{"formula": "Ca5RhAu4", "sg": "P4/mmm", "xc": "DFT-r2SCAN", "optical dielectric constant (real part, 633 nm)": -7.3, "imaginary relative permittivity (2nk) at 633 nm": 6.8}
{"formula": "Pd2Cu3", "sg": "C2/m", "xc": "DFT-r2SCAN", "optical dielectric constant (real part, 633 nm)": -9.3, "imaginary relative permittivity (2nk) at 633 nm": 17}
{"formula": "Ca2Pd4CuSb3", "sg": "P-4m2", "xc": "DFT-r2SCAN", "optical dielectric constant (real part, 633 nm)": -4.3, "imaginary relative permittivity (2nk) at 633 nm": 11}
{"formula": "ScTa2S6", "sg": "C2/m", "xc": "r2SCAN+rVV10", "optical dielectric constant (real part, 633 nm)": 12, "imaginary relative permittivity (2nk) at 633 nm": 6.6}
{"formula": "La2Mo2Ge2C", "sg": "C2/m", "xc": "DFT-r2SCAN", "optical dielectric constant (real part, 633 nm)": 7.1, "imaginary relative permittivity (2nk) at 633 nm": 20}
{"formula": "La2CuAl7", "sg": "P4mm", "xc": "DFT-r2SCAN", "optical dielectric constant (real part, 633 nm)": -3.0, "imaginary relative permittivity (2nk) at 633 nm": 29}
{"formula": "Sc2AuSi3", "sg": "Fmmm", "xc": "DFT-r2SCAN", "optical dielectric constant (real part, 633 nm)": 6.8, "imaginary relative permittivity (2nk) at 633 nm": 23}
{"formula": "Hf2ZrRu", "sg": "P4/mmm", "xc": "DFT-r2SCAN", "optical dielectric constant (real part, 633 nm)": 1.1, "imaginary relative permittivity (2nk) at 633 nm": 23}
{"formula": "WMo2", "sg": "I4/mmm", "xc": "DFT-r2SCAN", "optical dielectric constant (real part, 633 nm)": 3.1, "imaginary relative permittivity (2nk) at 633 nm": 29}
{"formula": "LiPb2PdO6", "sg": "P21/c", "xc": "DFT-r2SCAN", "optical dielectric constant (real part, 633 nm)": 7.9, "imaginary relative permittivity (2nk) at 633 nm": 3.2}
{"formula": "Pt7InP2", "sg": "I4/mmm", "xc": "DFT-r2SCAN", "optical dielectric constant (real part, 633 nm)": -0.87, "imaginary relative permittivity (2nk) at 633 nm": 21}
{"formula": "CuAsO3", "sg": "R-3", "xc": "DFT-r2SCAN", "optical dielectric constant (real part, 633 nm)": 5.4, "imaginary relative permittivity (2nk) at 633 nm": 2.7}
{"formula": "Zr3NiPdAuAl3", "sg": "P-6", "xc": "DFT-r2SCAN", "optical dielectric constant (real part, 633 nm)": 0.64, "imaginary relative permittivity (2nk) at 633 nm": 22}
{"formula": "CaLa3Cu2", "sg": "Pmc21", "xc": "DFT-r2SCAN", "optical dielectric constant (real part, 633 nm)": -9.1, "imaginary relative permittivity (2nk) at 633 nm": 19}
{"formula": "BaAu2Zn3", "sg": "C2/m", "xc": "DFT-r2SCAN", "optical dielectric constant (real part, 633 nm)": -13, "imaginary relative permittivity (2nk) at 633 nm": 15}
{"formula": "Cu8ZnAl4", "sg": "Pmm2", "xc": "DFT-r2SCAN", "optical dielectric constant (real part, 633 nm)": -14, "imaginary relative permittivity (2nk) at 633 nm": 22}